Calculated properties

Formula, Space group, System, Functional, Electric quadrupole splitting at the iridium nucleus [mm/s], Electric field gradient Vzz at Ir [×10²¹ V/m²], (Vxx − Vyy)/Vzz at the Ir site
TaMnIr2, I4/mmm, 193Ir Mössbauer spectrum, r²SCAN, 1.13, 7.33, 0.10